Simulation summary

Within DFT (r2SCAN), a Zn atom (bonded to 4 O at 1.95 to 2.01 Å) in a-InGaZnO (In:Ga:Zn = 2:2:1) (defect-free, melt-quenched sample 5) (remark: such values missed their lab check; a learned potential made the glass) is found to have a quadrupole coupling C_Q of ⁶⁷Zn of 18.9 MHz and a field-gradient asymmetry η of 0.68. Within r²SCAN+rVV10, the etch step HBr(g) → Br (on 2 Zn) + H (on 1 O) (HBr splitting its H-Br bond, starting over In and O) on bare amorphous InGaZnO4 (1.16 nm² cell) (remark: not checked against measurements; one patch of a glass that a learned potential made) is found to have a reaction energy (from the separated reactants to the product) of -2.82 eV.